DFT results

PBEsol gives 1 B_Mg + 1 Li_Mg in 16-formula-unit rock-salt MgO (minimum-energy configuration among those sampled, fully optimized, Cm symmetry, a ≤ b ≤ c in pseudocubic notation) (remark: not checked against measurements; includes local shifts around the defects) a mean polar displacement of Mg along a of 0.021 Å, a mean polar displacement of Mg along b of 0.021 Å, a mean polar displacement of Mg along c of 0.042 Å and an ionic polarization from formal charges of 24.8 μC/cm².